DFT results

With rev-vdW-DF2, we obtain for outward diffusion of N at the Al-terminated Al3Ti(110) surface (1.4 N atoms/nm², from its most stable site 2.15 to 5 Å deep to that up to 2.15 Å deep) (remark: not checked against measurements) an overall ΔE‡ (no ZPE correction) of 1.23 eV, a ZPE correction to Ea of -0.01 eV and a frequency prefactor evaluated at 300 °C of 4.9e+12 s⁻¹.